DFT results

1. Mo (molybdenum) (Im3̄m, no. 229), Ir(Mo): RPBE on r2SCAN geometries (remark: not checked against measurements) heat of solution of Ir from bulk iridium 0.32 eV